Calculated properties

r²SCAN+rVV10 gives GaSCl (space group P3m1) a bulk modulus of 30 GPa.
DFT (r2SCAN) gives KNb2CS2 (space group P-3m1) a bulk modulus of 111 GPa.
r²SCAN+rVV10 predicts that a neutral Te vacancy in YAgTe₂ (space group P4̄2₁m) (tellurium chemical potential at its upper limit) has a defect formation energy of 3.09 eV.
DFT (r2SCAN) gives PdAuRe2N4 (space group P-3m1) a density of 13.30 g/cm³, an energy above competing phases of -5 meV/atom, a cohesive energy of 5.33 eV/atom and a states at Fermi level of 0.12 per eV per atom.